Calculated properties

| compound | symmetry | system | functional | remark | surface energy [J/m^2] |
|---|---|---|---|---|---|
| SrB$_2$C$_2$ (100) surface | P4/mbm, no. 127 | 13.5 Å thick layer | HSE | doubtful: it includes the strain energy of another functional's geometry | 1.95 |
| In$_8$Sn$_3$ intermetallic | C2/m, no. 12 | (100)-oriented surface, 10.2 Å thick layer | HSE12 | doubtful: it includes the strain energy of another functional's geometry | 0.38 |
| titanium molybdenum niobium carbide TiMo$_2$NbC$_4$ | C2/m, no. 12 | (010)-oriented surface, 6.1 Å thick layer | GGA-PBEsol | - | 3.16 |
| Ca2Ag | P-62m | (10-10) surface, 14.1 Å film | HSE | doubtful: it includes the strain energy of another functional's geometry | 0.54 |
| MgZrNi$_2$ intermetallic | Fm$\bar{3}$m, no. 225 | (110)-oriented surface, 8.7 Å thick layer | r²SCAN | - | 1.60 |
| VMo$_5$ intermetallic | Cmmm, no. 65 | (100)-oriented surface, 8.8 Å thick layer | PET-OMat-S (machine-learned potential) | - | 2.82 |
| PdRuGeSi (010) surface | Pmn2$_1$, no. 31 | 11.3 Å thick layer | SevenNet-l3i5 (machine-learned potential) | - | 1.21 |
| Y3Al | Pm-3m | (311) surface, 8.5 Å film | r2SCAN+SOC | doubtful: it includes the strain energy of another functional's geometry | 1.16 |
| FeCo$_5$ intermetallic | Cmmm, no. 65 | (010)-oriented surface, 10.5 Å thick layer | HSE | doubtful: it includes the strain energy of another functional's geometry | 1.87 |
| NbWMo | C2/m | (100) surface, 7.8 Å film | HISS+SOC | doubtful: it includes the strain energy of another functional's geometry | 3.71 |
| ZrHfCTe (11$\bar{2}$0) surface | P$\bar{3}$m1, no. 164 | 7.0 Å thick layer | HSE | doubtful: it includes the strain energy of another functional's geometry | 1.73 |
| Co$_6$GaAl$_5$ intermetallic | Cmmm, no. 65 | (010)-oriented surface, 18.0 Å thick layer | HSE | doubtful: it includes the strain energy of another functional's geometry | 2.47 |
| SrRh$_2$Al$_2$ intermetallic | P4/nmm, no. 129 | (100)-oriented surface, 6.5 Å thick layer | r²SCAN | - | 1.35 |
| LaAg$_2$Zn intermetallic | R$\bar{3}$m, no. 166 | (11$\bar{2}$0)-oriented surface, 9.1 Å thick layer | r2SCAN+SOC | doubtful: it includes the strain energy of another functional's geometry | 0.96 |
| MgTi$_4$Rh$_5$ intermetallic | P4/mmm, no. 123 | (110)-oriented surface, 4.4 Å thick layer | r2SCAN+SOC | doubtful: it includes the strain energy of another functional's geometry | 1.75 |
| Rb2CdZn2O4 | C2/m | (110) surface, 9.8 Å film | GGA-PBEsol | doubtful: the reference from which the result counts may be unsound | 0.48 |
| SrNi$_4$In$_2$ intermetallic | I4/mcm, no. 140 | (101)-oriented surface, 8.3 Å thick layer | vdW-DF-cx | doubtful: it includes the strain energy of another functional's geometry | 1.55 |
| Ni$_3$CuAl$_2$ intermetallic | P4/mmm, no. 123 | (110)-oriented surface, 6.1 Å thick layer | PET-OMat-S (machine-learned potential) | - | 1.63 |
| FrAsH (010) surface | C2/m, no. 12 | 8.6 Å thick layer | PET-MAD-S 1.6 (machine-learned potential) | - | 0.39 |
| Li2BaAs2 | I4/mmm | (100) surface, 11.2 Å film | HSE | - | 0.86 |
| In$_2$ZnGeN$_4$ (100) surface | I$\bar{4}$2m, no. 121 | 7.1 Å thick layer | HSE | doubtful: it includes the strain energy of another functional's geometry | 2.61 |
| TaNb2W2Mo | Amm2 | (010) surface, 4.5 Å film | SevenNet-0 (machine-learned potential) | - | 2.76 |
| zirconium tin oxide ZrSnO$_4$ | I$\bar{4}$m2, no. 119 | (100)-oriented surface, 9.9 Å thick layer | GGA-PBEsol | - | 1.12 |
| Sc5Sb4S | I4/mmm | (110) surface, 5.7 Å film | r2SCAN+SOC | doubtful: it includes the strain energy of another functional's geometry | 0.51 |
| CaAu$_3$Zn$_3$ intermetallic | P6$_3$/m, no. 176 | (0001)-oriented surface, 8.4 Å thick layer | PET-OMat-S (machine-learned potential) | - | 0.68 |
| vanadium aluminum oxide VAlO$_3$ | P2$_1$/m, no. 11 | (100)-oriented surface, 14.7 Å thick layer | r²SCAN | not the ground state | 1.61 |
| FeCo$_5$Al$_6$ intermetallic | Cmmm, no. 65 | (010)-oriented surface, 18.0 Å thick layer | SevenNet-0 (machine-learned potential) | - | 2.05 |
| In2AlBSb4 | Cm | (010) surface, 8.6 Å film | r²SCAN | - | 0.35 |
| Nb$_2$Co$_2$In intermetallic | P4/mbm, no. 127 | (100)-oriented surface, 3.5 Å thick layer | vdW-DF | doubtful: it includes the strain energy of another functional's geometry | 2.11 |
| KICl$_2$ (potassium dichloroiodate(I)) | P6$_3$/mmc, no. 194 | (11$\bar{2}$0)-oriented surface, 12.5 Å thick layer | SevenNet-0 (machine-learned potential) | - | 0.08 |
| full-Heusler Pd$_2$MgSb (110) surface | - | 9.1 Å thick layer | PET-MAD-S 1.6 (machine-learned potential) | - | 0.76 |
| BaZrPd2Sb2 | P-3m1 | (11-20) surface, 9.1 Å film | GGA-PBEsol | - | 0.98 |